According to r2SCAN+rVV10, KCaTaS4 (space group P21/m) has a computed least direct gap with spin-orbit coupling of 2.73 eV.
According to r2SCAN, Ga2Sn (space group P63/mmc) has a resistivity times mean free path along worst axis of 8.34 ×10⁻¹⁶ Ω m².